1. PdSeS (#14), temperature: 300: Boltzmann equation in PET-MAD, on a structure that the potential relaxed and DFT didn't isotropic average of the lattice thermal conductivity κ$_l$ at 300 K from MLP-based BTE calculations 11.14 W/mK, largest principal value of the lattice thermal conductivity tensor at 300 K (machine learning interatomic potential, phonon BTE) 18.68 W/mK, min. principal κ$_L$ (300 K, BTE, MLIP) 0.68 W/mK, ratio of maximum to minimum directional lattice thermal conductivity at 300 K from the Boltzmann transport equation with a machine learning interatomic potential 27.63, MLIP-BTE average κ$_{lat}$ at 300 K with no isotope scattering 11.54 W/mK, mean ratio of phonon linewidth to phonon frequency at 300 K from the Boltzmann equation with MLIP force constants 0.87 %
2. ZnCu2GeS4 (I-4), temperature: 300: Boltzmann equation in PET-MAD, on a structure that the potential relaxed and DFT didn't isotropic average of the lattice thermal conductivity κ$_l$ at 300 K from MLP-based BTE calculations 6.45 W/mK, largest principal value of the lattice thermal conductivity tensor at 300 K (machine learning interatomic potential, phonon BTE) 6.46 W/mK, min. principal κ$_L$ (300 K, BTE, MLIP) 6.44 W/mK, ratio of maximum to minimum directional lattice thermal conductivity at 300 K from the Boltzmann transport equation with a machine learning interatomic potential 1.00, MLIP-BTE average κ$_{lat}$ at 300 K with no isotope scattering 6.50 W/mK, mean ratio of phonon linewidth to phonon frequency at 300 K from the Boltzmann equation with MLIP force constants 3.46 %